compound & symmetry & system & method & remark & lowest optical phonon at the zone centre (negative if imaginary) [cm⁻¹] \\
\hline
Zn4TaPN6 & Cm, No. 8 & on the lattice of Zn4AsPN6 & PBEsol & - & 105.2 \\
zincblende boron phosphide & F$\bar{4}$3m & strained +4.5% in shear between [110] and [001] & r²SCAN & - & 791.1 \\
Sc$_6$Sn$_2$O & Fm$\bar{3}$m & - & SevenNet-0 (machine-learned potential) & - & -139.8 \\
Cd$_3$NCl$_2$I & Pm & - & rVV10 & - & 22.75 \\
Sn3CSi2 & Imm2 & - & HSE06 & - & 35.51 \\
MgZrZn & P4/nmm & - & BLYP & - & 62.17 \\
In3GaAs4 & P-4m2 & - & LDA & - & 47.12 \\
Y3Fe2Mg & P4/mmm & - & HSE06 & doubtful: it relaxed to a cell whose proportions differ from the given one's by over 8% & 82.99 \\